AgCu2Ti in I-4m2
functional: HSE
remark: doubtful: it includes the strain energy of another functional's geometry
formation energy: 0.1 eV per atom

boron monoselenide in Fm3̄m, No. 225
functional: RPA@r2SCAN
formation energy: 0.9 eV per atom

Sn₈AuAgIr₂ in I4/mmm, No. 139
functional: PET-OMat-S (machine-learned potential)
formation energy: -0.2 eV per atom

Sr₅BaSe₂Te₄ in C2/m, No. 12
functional: r²SCAN
formation energy: -2.1 eV per atom